Computed values

Task: estimate the PET-MAD-S 1.6+D3(BJ) (machine-learned potential) result for Ga4SSe2Te in P3m1, No. 156 (-3% equibiaxial strain in (0001)) (remark: without LO-TO splitting).
Answer: highest phonon wavenumber at q = 0 (without LO–TO splitting) 343 cm⁻¹